Calculated properties

tetragonal Ag2GeMoN4 in I-4, No. 82 was studied in PBEsol, where its calculated smallest direct gap equals 0.493 eV. In experiments on Cu0.75Ni0.25 (alloy, Fm-3m), the resistivity is 30.6 μΩ cm (polycrystal, 293 K, annealed, nominal composition). Within PBEsol, orthorhombic Cu3Ni in Pmmm, No. 47 is found to have a resistivity at 300 K of 2.8 μΩ cm. trigonal GaSc2N3 in P3m1, No. 156 (in the unit cell of In2GaN3) was studied in r2SCAN, where its mean distance to the nearest neighbour equals 2.060 Å and its mean distance from the Sc site to its 4 nearest neighbours equals 2.119 Å. Within PET-OMAD-S (machine-learned potential), tetragonal ZrHf3Ge4Sb4 in I4mm, No. 107 is found to have a volume of 20.3 Å³ per atom. Within HSE06, rhombohedral NaHSe in R-3m, No. 166 is found to have a volume of 19.6 Å³ per atom. monoclinic Lu2B2O4SeS in Cm, No. 8 was studied in HSE06, where its calculated band gap equals 3.65 eV. Within HSE06, monoclinic Ga4InAlP2Sb4 in Cm, No. 8 is found to have a calculated band gap of 0.00 eV. Within r2SCAN, monoclinic Ga3Ca2Si in Cm, No. 8 is found to have a density of states within about 0.2 eV of the Fermi level of 0.344 states/eV per atom, a Drude plasma energy (mean over directions) of 3.735 eV and a resistivity times mean free path, ρλ (mean over directions) of 21.10 10⁻¹⁶ Ω m². zircon-type LuVO4 in I41/amd was studied in r2SCAN, where its static permittivity equals 11.6. monoclinic AuAg2Cs3Cl6 in C2/m, No. 12 was studied in RS-DDH, where its calculated smallest direct gap equals 7.276 eV. cubic In4PBi3 in P-43m, No. 215 (in the unit cell of In4AsBi3) was studied in SG4, where its lowest optical phonon at the zone centre (negative if imaginary) equals 21.22 cm⁻¹. rutile WO2 (ε_biax = +0.5% in the (100) plane) was studied in HSEsol+SOC, where its density of states within about 0.2 eV of the Fermi level equals 0.171 states/eV per atom.